Simulation summary

Crystal & Case & Functional & Remark & Log10 of the rate of crossing the barrier in s⁻¹ (from the gas at 1 Torr, per free site, 25 °C) & Log10 of the rate of crossing the barrier in s⁻¹ (from the gas at 1 Torr, per free site, 250 °C) & Log10 of the rate of crossing the barrier in s⁻¹ (from the gas at 1 Torr, per free site, 600 °C) & Log10 of the rate constant of crossing the barrier in s⁻¹ (from the adsorbed state, 25 °C) & Log10 of the rate constant of crossing the barrier in s⁻¹ (from the adsorbed state, 250 °C) & Log10 of the rate constant of crossing the barrier in s⁻¹ (from the adsorbed state, 600 °C) \\
\hline
Si(111), with one H on each top Si atom & etch step (*Si)3SiBr + Br2(g) → (*Si)2SiBr2 + *SiBr (Br2 breaking the Si-Si back bond), 1.15 nm² cell & transition-state theory on r2SCAN+rVV10 & this method missed its lab check on barriers; a lower path may exist & -17.2 & -9.0 & -4.5 & -11.0 & -1.1 & 4.2 \\